We ran r2SCAN+rVV10 on tin-site indium in SnSb4Se7 [P21/m, monoclinic] (1 in every 4 substituted) and found that its a-axis length is 11.64 Å, its b is 4.011 Å, its c is 14.72 Å, its avg. dopant–NN distance (3 neighbors) is 2.828 Å and its lattice volume change on a per-atom basis is -0.543 %.
We ran PBEsol+SOC on Heusler DyPd2Sn and found that its density of states N(E) averaged over approximately EF ± 0.2 eV is 2.007 states/eV per atom, its max. atomic spin moment ms is 4.587 μ_B and its largest magnitude of the atomic orbital moment μL is 2.994 μ_B. As measured, it has an ordered moment of 6.7 μB (L2_1 (Heusler), for Dy).